## elemental silicon [Fd-3m], 30° Shockley partial dislocation with an Pt interstitial, Burgers vector 1/6⟨112⟩, line along ⟨110⟩, glide plane (111), core structure: glide set, with its core atoms paired along the line, one defect per 15.4 Å of line
r2SCAN results
d_NN(Pt), bulk, q = 0: 2.40 Å
Löwdin atomic charge on Pt in the bulk (q = 0): 0.32 e
defect-induced volume change upon relaxation in the bulk, charge 0: 14.0 Å3